First-principles data

According to HISS, substitutional F at the O site in amorphous Ga₂O₃ (O site, d(O–Ga) = 1.86, 1.94, 2.05, 2.08 Å in the pristine structure) (remark: a learned potential made the glass; not checked against measurements; one site in one model; a lower form of another sort isn't counted) has a Fermi level, counted upwards from the conduction band minimum, at which the ion takes two electrons and parts into a neutral O vacancy and a distant ion (charge +1) of -0.77 eV.
At the HSE06 level, the fluorine-on-oxygen substitutional defect in InGaZnO₄ (amorphous, 270 K/ps cooling) (O site with d(O–Ga) = 1.82 Å and d(O–In) = 2.13, 2.18 Å in the defect-free cell) (remark: a learned potential made the glass; not checked against measurements; one site in one model) shows a Fermi level, counted upwards from the conduction band minimum, at which the ion takes two electrons and parts into a neutral O vacancy and a distant ion (charge +1) of 0.44 eV.